DFT results

IrIn2 (space group Fddd) by PET-MAD-S 1.6 (machine-learned potential) => average volume per atom 20.0 Å3/atom